DFT results

When VCuSi2 (I4/mmm) is calculated with DFT (r2SCAN), the theoretical density is 5.79 g/cm^3, the formation energy with respect to competing phases is 193 meV atom⁻¹, the cohesive energy E<sub>c</sub> is 4.64 eV/atom and the density of states at the Fermi level is 0.18 per eV per atom.
When Co<sub>3</sub>NdLa (Cmc2<sub>1</sub>) is calculated with DFT (r2SCAN), the formation energy from the elements is 0.0 eV/atom.